detailed balance with unit sticking on rev-vdW-DF2 gives MoO2I on Mo(321) (remark: this method missed its lab check on binding energies; some starts fell apart, so it may be short-lived) a log₁₀ of the desorption rate coefficient in s⁻¹ at 200 °C of -53.8, a log₁₀ of the desorption rate coefficient in s⁻¹ at 300 °C of -41.1 and a log₁₀ of the desorption rate coefficient in s⁻¹ at 400 °C of -32.2.
detailed balance with unit sticking on r²SCAN+rVV10//rev-vdW-DF2 gives Al(C2H5)2Cp adsorbed on Al-terminated RuAl(100) (remark: the same calculation in rev-vdW-DF2 missed its lab check on binding energies) a log₁₀ of the desorption rate coefficient in s⁻¹ at 200 °C of 1.0, a log₁₀ of the desorption rate coefficient in s⁻¹ at 300 °C of 4.3 and a log₁₀ of the desorption rate coefficient in s⁻¹ at 400 °C of 6.6.
detailed balance with unit sticking on rev-vdW-DF2 predicts that MoOBr(ads) on Si-terminated MoSi2(112), tetragonal phase (remark: this method missed its lab check on binding energies) has a log₁₀ of the desorption rate coefficient in s⁻¹ at 200 °C of -41.9, a log₁₀ of the desorption rate coefficient in s⁻¹ at 300 °C of -31.3 and a log₁₀ of the desorption rate coefficient in s⁻¹ at 400 °C of -23.9.
detailed balance with unit sticking on r²SCAN+rVV10//rev-vdW-DF2 predicts that AlBr on W(110) (remark: the same calculation in rev-vdW-DF2 missed its lab check on binding energies) has a log₁₀ of the desorption rate coefficient in s⁻¹ at 200 °C of -19.6, a log₁₀ of the desorption rate coefficient in s⁻¹ at 300 °C of -13.5 and a log₁₀ of the desorption rate coefficient in s⁻¹ at 400 °C of -9.2.
detailed balance with unit sticking on optB88-vdW//rev-vdW-DF2 predicts that HI on Si-terminated RhSi(011) (MnP prototype, axes b < a < c) (remark: the same calculation in rev-vdW-DF2 missed its lab check on binding energies; some starts fell apart, so it may be short-lived) has a log₁₀ of the desorption rate coefficient in s⁻¹ at 200 °C of 9.9, a log₁₀ of the desorption rate coefficient in s⁻¹ at 300 °C of 10.7 and a log₁₀ of the desorption rate coefficient in s⁻¹ at 400 °C of 11.2.
detailed balance with unit sticking on rev-vdW-DF2 predicts that Ru(acac)3 adsorbed on the Ru(10-11) surface (acac: acetylacetonate) (remark: this method missed its lab check on binding energies; close to its periodic image, so may depend on the cell's size) has a log₁₀ of the desorption rate coefficient in s⁻¹ at 200 °C of -36.2, a log₁₀ of the desorption rate coefficient in s⁻¹ at 300 °C of -25.6 and a log₁₀ of the desorption rate coefficient in s⁻¹ at 400 °C of -18.3.
detailed balance with unit sticking on rev-vdW-DF2 predicts that C2H2 adsorbed on Ir(111) (remark: this method missed its lab check on binding energies) has a log₁₀ of the desorption rate coefficient in s⁻¹ at 200 °C of -14.7, a log₁₀ of the desorption rate coefficient in s⁻¹ at 300 °C of -9.2 and a log₁₀ of the desorption rate coefficient in s⁻¹ at 400 °C of -5.3.
detailed balance with unit sticking on optB88-vdW//rev-vdW-DF2 gives Al(CH2CHCH2)(CH3)2 on the mixed aluminum/cobalt-terminated CoAl (110) surface (remark: the same calculation in rev-vdW-DF2 missed its lab check on binding energies; a bond is so stretched that an adsorbate may be little more than its pieces; some starts fell apart, so it may be short-lived) a log₁₀ of the desorption rate coefficient in s⁻¹ at 200 °C of -8.7, a log₁₀ of the desorption rate coefficient in s⁻¹ at 300 °C of -4.0 and a log₁₀ of the desorption rate coefficient in s⁻¹ at 400 °C of -0.7.
detailed balance with unit sticking on optB88-vdW//rev-vdW-DF2 predicts that SiF3CH3 adspecies on the Si termination of TaSi2(10-12) (remark: the same calculation in rev-vdW-DF2 missed its lab check on binding energies) has a log₁₀ of the desorption rate coefficient in s⁻¹ at 200 °C of 11.6, a log₁₀ of the desorption rate coefficient in s⁻¹ at 300 °C of 12.2 and a log₁₀ of the desorption rate coefficient in s⁻¹ at 400 °C of 12.5.
detailed balance with unit sticking on rev-vdW-DF2 predicts that ZnCl2 on Cu(111) (remark: this method missed its lab check on binding energies; some starts fell apart, so it may be short-lived) has a log₁₀ of the desorption rate coefficient in s⁻¹ at 200 °C of 2.3, a log₁₀ of the desorption rate coefficient in s⁻¹ at 300 °C of 4.5 and a log₁₀ of the desorption rate coefficient in s⁻¹ at 400 °C of 6.0.
detailed balance with unit sticking on rev-vdW-DF2 predicts that CO/ε-TaN(10-11) (N-terminated surface) (remark: this method missed its lab check on binding energies) has a log₁₀ of the desorption rate coefficient in s⁻¹ at 200 °C of -3.5, a log₁₀ of the desorption rate coefficient in s⁻¹ at 300 °C of 0.1 and a log₁₀ of the desorption rate coefficient in s⁻¹ at 400 °C of 2.5.
detailed balance with unit sticking on optB88-vdW//rev-vdW-DF2 predicts that SiF2I2(ads) on Si-terminated WSi2(112), tetragonal phase (remark: the same calculation in rev-vdW-DF2 missed its lab check on binding energies) has a log₁₀ of the desorption rate coefficient in s⁻¹ at 200 °C of 10.6, a log₁₀ of the desorption rate coefficient in s⁻¹ at 300 °C of 11.6 and a log₁₀ of the desorption rate coefficient in s⁻¹ at 400 °C of 12.3.
detailed balance with unit sticking on rev-vdW-DF2 predicts that C6H6 on the mixed nitrogen/titanium-terminated TiN (100) surface (remark: this method missed its lab check on binding energies) has a log₁₀ of the desorption rate coefficient in s⁻¹ at 200 °C of 9.1, a log₁₀ of the desorption rate coefficient in s⁻¹ at 300 °C of 10.1 and a log₁₀ of the desorption rate coefficient in s⁻¹ at 400 °C of 10.8.
detailed balance with unit sticking on rev-vdW-DF2 predicts that cyclic CH(SiCl3)CHCHCHCH adsorbed on Si-terminated Mo3Si(110) (remark: this method missed its lab check on binding energies) has a log₁₀ of the desorption rate coefficient in s⁻¹ at 200 °C of 10.1, a log₁₀ of the desorption rate coefficient in s⁻¹ at 300 °C of 11.5 and a log₁₀ of the desorption rate coefficient in s⁻¹ at 400 °C of 12.5.
detailed balance with unit sticking on rev-vdW-DF2 predicts that N2H4 on Mo/N-terminated β-Mo2N(001) (remark: this method missed its lab check on binding energies) has a log₁₀ of the desorption rate coefficient in s⁻¹ at 200 °C of -1.1, a log₁₀ of the desorption rate coefficient in s⁻¹ at 300 °C of 2.0 and a log₁₀ of the desorption rate coefficient in s⁻¹ at 400 °C of 4.3.
detailed balance with unit sticking on r²SCAN+rVV10//rev-vdW-DF2 predicts that SiH2F2 adspecies on the Si termination of NiSi2(111) (remark: the same calculation in rev-vdW-DF2 missed its lab check on binding energies) has a log₁₀ of the desorption rate coefficient in s⁻¹ at 200 °C of 13.0, a log₁₀ of the desorption rate coefficient in s⁻¹ at 300 °C of 13.3 and a log₁₀ of the desorption rate coefficient in s⁻¹ at 400 °C of 13.4.
detailed balance with unit sticking on optB88-vdW//rev-vdW-DF2 gives SiI3CH3 adsorbed on C54-TiSi2(111) with Si termination (remark: the same calculation in rev-vdW-DF2 missed its lab check on binding energies) a log₁₀ of the desorption rate coefficient in s⁻¹ at 200 °C of 9.8, a log₁₀ of the desorption rate coefficient in s⁻¹ at 300 °C of 11.0 and a log₁₀ of the desorption rate coefficient in s⁻¹ at 400 °C of 11.8.
detailed balance with unit sticking on optB88-vdW//rev-vdW-DF2 gives Al(C2H5)2(EtCp) adsorbed on Al/Ir-terminated IrAl(110) (remark: the same calculation in rev-vdW-DF2 missed its lab check on binding energies) a log₁₀ of the desorption rate coefficient in s⁻¹ at 200 °C of -10.6, a log₁₀ of the desorption rate coefficient in s⁻¹ at 300 °C of -5.0 and a log₁₀ of the desorption rate coefficient in s⁻¹ at 400 °C of -1.1.
detailed balance with unit sticking on RPBE//rev-vdW-DF2 predicts that Ni(Me-amd)2 adsorbed on Ni/Si-terminated NiSi(111) (Me-amd: N,N'-dimethylacetamidinate) (remark: the same calculation in rev-vdW-DF2 missed its lab check on binding energies) has a log₁₀ of the desorption rate coefficient in s⁻¹ at 200 °C of -1.6, a log₁₀ of the desorption rate coefficient in s⁻¹ at 300 °C of 2.5 and a log₁₀ of the desorption rate coefficient in s⁻¹ at 400 °C of 5.4.
detailed balance with unit sticking on rev-vdW-DF2 predicts that adsorbed CH3NCH2 on the Ru/Si-terminated (110) surface of CsCl-type RuSi (remark: this method missed its lab check on binding energies) has a log₁₀ of the desorption rate coefficient in s⁻¹ at 200 °C of 5.5, a log₁₀ of the desorption rate coefficient in s⁻¹ at 300 °C of 7.7 and a log₁₀ of the desorption rate coefficient in s⁻¹ at 400 °C of 9.2.
detailed balance with unit sticking on r²SCAN+rVV10//rev-vdW-DF2 predicts that SiH3OC(CH3)(CHC(CH3)(O)) adsorbed on Rh(211) (remark: the same calculation in rev-vdW-DF2 missed its lab check on binding energies; a lower, chelated state may have been missed; the slab's lower magnetic state isn't used) has a log₁₀ of the desorption rate coefficient in s⁻¹ at 200 °C of -11.1, a log₁₀ of the desorption rate coefficient in s⁻¹ at 300 °C of -5.9 and a log₁₀ of the desorption rate coefficient in s⁻¹ at 400 °C of -2.3.
detailed balance with unit sticking on RPBE//rev-vdW-DF2 gives AlH2(acac) on Al/Ni-terminated NiAl(110) (acac: acetylacetonate) (remark: the same calculation in rev-vdW-DF2 missed its lab check on binding energies) a log₁₀ of the desorption rate coefficient in s⁻¹ at 200 °C of 7.4, a log₁₀ of the desorption rate coefficient in s⁻¹ at 300 °C of 9.2 and a log₁₀ of the desorption rate coefficient in s⁻¹ at 400 °C of 10.4.
detailed balance with unit sticking on r²SCAN+rVV10//rev-vdW-DF2 predicts that CH2CCH2 adsorbate on Ni-terminated δ-Ni2Si(100) (lattice axes b < a < c) (remark: the same calculation in rev-vdW-DF2 missed its lab check on binding energies) has a log₁₀ of the desorption rate coefficient in s⁻¹ at 200 °C of -3.0, a log₁₀ of the desorption rate coefficient in s⁻¹ at 300 °C of 0.5 and a log₁₀ of the desorption rate coefficient in s⁻¹ at 400 °C of 2.9.
detailed balance with unit sticking on optB88-vdW//rev-vdW-DF2 predicts that I2 adsorbed on Al-terminated Al3Ta(110) (remark: the same calculation in rev-vdW-DF2 missed its lab check on binding energies; some starts fell apart, so it may be short-lived) has a log₁₀ of the desorption rate coefficient in s⁻¹ at 200 °C of 0.0, a log₁₀ of the desorption rate coefficient in s⁻¹ at 300 °C of 2.6 and a log₁₀ of the desorption rate coefficient in s⁻¹ at 400 °C of 4.5.